Measurements on SiSe2 (phase not stated) find a band gap of 2.4 eV.
Q: What does HSE06 give for silicon diselenide (P6322)?
A: The calculated band gap is 1.06 eV.